PH3 adsorbed on the Al/Ru-terminated RuAl(110) surface / rev-vdW-DF2 (remark: some starts fell apart, so it may be short-lived) / shortest P–Ru bond length between adsorbate and surface: 2.30 Å / P–H bond distance in the adsorbate: 1.43 Å